crystal, space group, theory, theoretical band-gap energy [eV]
InSb3Se2Te4, R3m, r2SCAN+D3(BJ), 0.2